Calculated properties

[r2SCAN+rVV10] Nb2NiAl3 (P63/mmc): cell volume per atom = 15 Å³ per atom
[r²SCAN] MgCdZn4S6 (P3m1): cell volume per atom = 21 Å³ per atom